According to r2SCAN+rVV10, a-Hf<sub>0.58</sub>Si<sub>0.42</sub>O<sub>2</sub> (remark: a learned potential made the glass) has a mass per unit volume of 6.282 g/cm3, an E-modulus of 110 GPa, an average number of nearest neighbors per cation of 5.21, a mean bond length of 1.943 Å and a formation energy relative to the pure elements of -3.36 eV/atom.
According to r2SCAN+rVV10, a-Sn<sub>0.35</sub>Ge<sub>0.3</sub>W<sub>0.2</sub>Zn<sub>0.15</sub>O<sub>2.05</sub> (remark: a learned potential made the glass) has a mass per unit volume of 5.613 g/cm3, an E-modulus of 72.2 GPa, an average number of nearest neighbors per cation of 4.99, a mean bond length of 1.932 Å and a formation energy relative to the pure elements of -1.83 eV/atom.
At the a learned potential level, a-As<sub>24</sub>Ge<sub>11.5</sub>Se<sub>64.5</sub> shows a density (d) of 4.100 g/cm3, an atomic number density of 31.95 atoms/nm³ and an average coordination of 2.477.
At the r2SCAN+rVV10 level, a-Ti<sub>0.5</sub>Ta<sub>0.26</sub>Zr<sub>0.24</sub>O<sub>2.13</sub> (remark: a learned potential made the glass) shows a mass per unit volume of 5.555 g/cm3, an E-modulus of 121 GPa, an average number of nearest neighbors per cation of 6.01, a mean bond length of 2.014 Å and a formation energy relative to the pure elements of -3.30 eV/atom.
According to r²SCAN, amorphous Al<sub>10</sub>B<sub>14</sub>Co<sub>27</sub>Fe<sub>49</sub> alloy (remark: a learned potential made the glass) has a mass per unit volume of 7.210 g/cm3, a mean coordination number ⟨r⟩ of 12.3, a mean bond length of 2.498 Å and a formation energy relative to the pure elements of -0.0206 eV/atom.
At the a learned potential level, a-Ge<sub>34</sub>Se<sub>41.6</sub>Te<sub>24.4</sub> shows a density (d) of 4.569 g/cm3, an atomic number density of 31.03 atoms/nm³ and an average coordination of 2.70.
At the r2SCAN+rVV10 level, a-Ge<sub>14</sub>Sb<sub>19</sub>Se<sub>47</sub>Te<sub>20</sub> (remark: a learned potential made the glass) shows a mass per unit volume of 4.949 g/cm3, an E-modulus of 17.7 GPa, a mean coordination number ⟨r⟩ of 2.53, a mean bond length of 2.576 Å and a formation energy relative to the pure elements of -0.131 eV/atom.
At the r2SCAN+rVV10 level, a-Ge<sub>10</sub>Sb<sub>30</sub>Se<sub>36</sub>Te<sub>24</sub> (remark: a learned potential made the glass) shows a mass per unit volume of 5.322 g/cm3, an E-modulus of 20.0 GPa, a mean coordination number ⟨r⟩ of 2.63, a mean bond length of 2.682 Å and a formation energy relative to the pure elements of -0.109 eV/atom.
At the a learned potential level, amorphous Si54.5Al40.5Ti5 oxide shows a density (d) of 2.425 g/cm3, an atomic number density of 71.21 atoms/nm³ and a coordination number averaged over all cations of 4.121.
At the r2SCAN+rVV10 level, amorphous Hf58Lu42 oxide (remark: a learned potential made the glass) shows a mass per unit volume of 9.455 g/cm3, an E-modulus of 142 GPa, an average number of nearest neighbors per cation of 6.32, a mean bond length of 2.163 Å and a formation energy relative to the pure elements of -3.76 eV/atom.
At the r2SCAN+rVV10 level, a-Zr<sub>0.55</sub>Bi<sub>0.45</sub>O<sub>1.775</sub> (remark: a learned potential made the glass) shows a mass per unit volume of 7.006 g/cm3, an E-modulus of 83.5 GPa, an average number of nearest neighbors per cation of 5.83, a mean bond length of 2.191 Å and a formation energy relative to the pure elements of -2.69 eV/atom.
At the r2SCAN+rVV10 level, a-La<sub>0.5</sub>Hf<sub>0.36</sub>Bi<sub>0.14</sub>O<sub>1.68</sub> (remark: a learned potential made the glass) shows a mass per unit volume of 7.573 g/cm3, an E-modulus of 88.1 GPa, an average number of nearest neighbors per cation of 6.29, a mean bond length of 2.323 Å and a formation energy relative to the pure elements of -3.44 eV/atom.
According to r2SCAN+rVV10, a-Si<sub>0.31</sub>Al<sub>0.25</sub>Y<sub>0.24</sub>B<sub>0.2</sub>O<sub>1.655</sub> (remark: a learned potential made the glass) has a mass per unit volume of 3.208 g/cm3, an E-modulus of 83.0 GPa, an average number of nearest neighbors per cation of 4.52, a mean bond length of 1.878 Å and a formation energy relative to the pure elements of -3.15 eV/atom.
At the r2SCAN+rVV10 level, amorphous Ge20Ga12Te43S25 (remark: a learned potential made the glass) shows a mass per unit volume of 4.709 g/cm3, an E-modulus of 25.3 GPa, a mean coordination number ⟨r⟩ of 2.81, a mean bond length of 2.515 Å and a formation energy relative to the pure elements of -0.191 eV/atom.
At the r2SCAN+rVV10 level, amorphous Ge20Te80 (remark: a learned potential made the glass) shows a mass per unit volume of 5.435 g/cm3, an E-modulus of 19.1 GPa, a mean coordination number ⟨r⟩ of 2.53, a mean bond length of 2.721 Å and a formation energy relative to the pure elements of 0.0788 eV/atom.
According to r2SCAN+rVV10, amorphous Ta oxide (remark: a learned potential made the glass) has a mass per unit volume of 7.724 g/cm3, an E-modulus of 103 GPa, an average number of nearest neighbors per cation of 5.79, a mean bond length of 1.964 Å and a formation energy relative to the pure elements of -3.03 eV/atom.